First-principles data

amorphous InGaZnO4 of low density (5.53 g/cm³), O atom (bonded to 1 In and 2 Zn; 3.83 Å from the defect) at interstitial H (charge +1; as a hydroxyl; nearest metals Zn at 2.4 Å, Ga at 2.6 Å, Ga at 2.6 Å, In at 3.1 Å and Zn at 3.2 Å); r2SCAN (remark: such values missed their lab check; a learned potential made the glass); ¹⁷O C_Q: 4.35 MHz; EFG asymmetry parameter η: 0.48